Computed values

Formula	Symmetry	Method	Volume [Å³ per atom]
In14CrGe6S28	P-1, No. 2	r2SCANh	22
Bi2W3O12	P63, No. 173	r2SCAN+U+rVV10	16
Sc2WMo4	I4/mmm, No. 139	r2SCAN	18
Ta3Ru12Ga10Ge	Amm2, No. 38	r2SCAN	14
CuHg2GaTe4	I-42m, No. 121	r2SCAN+rVV10	31
Ti2AuC	P-3m1, No. 164	r2SCAN	14
OsRh15As8	P-42m, No. 111	r2SCAN	15
BaZrSeS2	Pnma, No. 62	r2SCAN+rVV10	26